Crystal & Space group & Theory & Result \\
\hline
monoclinic CN₄Na₄Si & No. 12 & GGA-PBEsol & shear modulus (Hill average) 18.70 GPa; Young's modulus (Hill average) 48.70 GPa; Poisson's ratio (Hill average) 0.302; longitudinal speed of sound in a polycrystal 5.478 km/s; transverse speed of sound in a polycrystal 2.917 km/s \\
monoclinic InNY₂ & No. 12 & HSE & calculated band gap 0.00 eV \\